Computed values

crystal  space group  method  E_form [eV per atom]
Mg2CdSe3  Cc  DFT (r2SCAN)  -1.23
nickel tin boride (Ni₂₀Sn₃B₆)  Fm3̄m, #225  DFT (r2SCAN)  -0.25
manganese iron silicide (Mn₅Fe₅Si₆)  Amm2, #38  DFT (r2SCAN)  -0.34
KLaGeS₄  P2₁, #4  DFT (r2SCAN)  -1.52
palladium mercury lead selenide (Pd₃HgPbSe₂)  R3̄m, #166  DFT (r2SCAN)  -0.39
Hf3ZnC2  P63/mmc  DFT (r2SCAN)  -0.80
rubidium copper iodide (RbCu₂I₃)  Pnma, #62  DFT (r2SCAN)  -0.71
HfVGa  Imma  r2SCAN+rVV10  -0.41
Ge5Te4Se  I4/mmm  HSE06+D3  -0.08
AgIn₈As₇S₃₂  P1, #1  r2SCAN+rVV10  -0.23
aluminum tin oxide (Al₁₀Sn₂O₁₉)  Cmc2₁, #36  hybrid DFT (HSE06)  -2.77
calcium platinum rhodium oxide (Ca₂PtRhO₆)  P2₁/c, #14  DFT (r2SCAN)  -1.81